Computed values

At the DFT (PBEsol) level, Cd3Zn2Se2Te3 (space group R3m) shows a Debye temperature derived from elastic moduli of 192.3 K. At the DFT (r2SCAN) level, Pt5Ge (space group C2/m) shows a Debye temperature derived from elastic moduli of 192.6 K. At the DFT (PBEsol) level, NbPtZn (space group P-6m2) shows a Debye temperature derived from elastic moduli of 370.5 K. At the DFT (PBEsol) level, GaAl2N3 (space group Immm) shows a Debye temperature derived from elastic moduli of 968.0 K. According to DFT (PBEsol), Y4SiSeS2 (space group P2/m) has a Debye temperature derived from elastic moduli of 389.6 K. According to DFT (PBEsol), Sc2O2S (space group P-3m1) has a Debye temperature derived from elastic moduli of 631.7 K. According to HISS, Cu2ZnBr4 (space group P-42m) has a Debye temperature derived from elastic moduli of 173.2 K. According to hybrid DFT (HSE06), HfTiZnGa (space group I-4m2) has a Debye temperature derived from elastic moduli of 305.6 K. According to DFT (PBEsol), Hf3TaC4 (space group Pmmm) has a Debye temperature derived from elastic moduli of 566.7 K. At the DFT (PBEsol) level, Al6As5Sb (space group P-4m2) shows a Debye temperature derived from elastic moduli of 358.7 K. According to DFT (PBEsol), In2GaAlSb4 (space group Pm) has a Debye temperature derived from elastic moduli of 220.7 K. According to DFT (PBEsol), Sn3Bi2Se6 (space group P-31m) has a Debye temperature derived from elastic moduli of 183.6 K.